Simulation summary

With r2SCAN meta-GGA, we obtain for Sc2Tc3Si4 in P21/c a net moment of 0.00 μB per atom.
Calculations on Tl₄SnS₄ in P2₁/c, no. 14 with HSE06 hybrid DFT yield a net moment of 0.00 μB per atom.
With r2SCAN meta-GGA, we obtain for Zr₂Co₃Ga in P6₃/mmc, no. 194 a net moment of 0.00 μB per atom.
With vdW-DF-cx, we obtain for SbS in P2₁/c, no. 14 a net moment of 0.00 μB per atom.
With r2SCAN meta-GGA, we obtain for KPbBP2O8 in Cc a net moment of 0.00 μB per atom.
Calculations on K₂GeSe₃ in P-1, no. 2 with r2SCAN meta-GGA yield a net moment of 0.00 μB per atom.
With r2SCAN meta-GGA, we obtain for LiMg3Pb2 in Pn-3m a net moment of 0.00 μB per atom.
Calculations on LiSrCd₄ in P6/mmm, no. 191 with r2SCAN meta-GGA yield a net moment of 0.00 μB per atom.
With r2SCAN meta-GGA, we obtain for LiGa in Fd-3m, no. 227 a net moment of 0.00 μB per atom.
With r2SCAN+U, we obtain for Li₄Cr₅Ti₃O₁₆ in Cm, no. 8 a net moment of 0.50 μB per atom.
Calculations on Cu₃VTe₂S₂ in Cmm2, no. 35 with r2SCAN+rVV10 yield a net moment of 0.00 μB per atom.
Calculations on LiV₂O₅ in Pmn2₁, no. 31 with r2SCAN+U yield a net moment of 0.00 μB per atom.
With r2SCAN meta-GGA, we obtain for Pd₆Ag₃Ge in P2₁/m, no. 11 a net moment of 0.00 μB per atom.
With r2SCAN+rVV10, we obtain for Pr₃CuN₃ in P4/mmm, no. 123 (remark: 4f moments left out) a net moment of 0.00 μB per atom.
Calculations on Mn₆RuRh in P4/mmm, no. 123 with r2SCAN meta-GGA yield a net moment of 1.04 μB per atom.
With r2SCANh, we obtain for CaBiTaO₅ in P2₁, no. 4 a net moment of 0.00 μB per atom.
With HSE06 hybrid DFT, we obtain for GaSiO₃ in P1, no. 1 a net moment of 0.00 μB per atom.
Calculations on Nd₃S₄ in I-43d, no. 220 with r2SCAN meta-GGA (remark: 4f moments left out) yield a net moment of 0.00 μB per atom.
With r2SCAN meta-GGA, we obtain for Ti₃C₂N in Immm, no. 71 a net moment of 0.00 μB per atom.
With r2SCAN+U, we obtain for MgGaCrO4 in P4122 a net moment of 0.00 μB per atom.
With r2SCAN meta-GGA, we obtain for Si₂BAs in I-42d, no. 122 a net moment of 0.00 μB per atom.
With optB86b-vdW, we obtain for SnTe2 in P-3m1 a net moment of 0.00 μB per atom.
With r2SCAN meta-GGA, we obtain for Sc₃MgAg₄ in Im-3m, no. 229 a net moment of 0.00 μB per atom.
Calculations on Ca₄NdO(BO₃)₃ in Cm, no. 8 with r2SCAN+rVV10 (remark: 4f moments left out) yield a net moment of 0.00 μB per atom.